Calculated properties

Calculations on the recoil ejection of HfCl from the surface of bare m-HfO2(-111) surface with HCl added (0.8 per nm²) (22.91 eV recoil along the outward surface normal applied to HfCl as a unit, bridging ligands included, 6 Hf-O and 2 Cl-Hf surface bonds, Hf 1.82 Å beneath the topmost atom, 1.31 nm² supercell, T = 0 K, single MD trajectory, fragment taken as the kicked atoms with any ligands carried along, less any that detached) with r²SCAN molecular dynamics yield a peak retarding force on the leaving fragment of 6.80 eV/Å and a height gained by the departing fragment at the maximum pull-back force of 0.78 angstrom.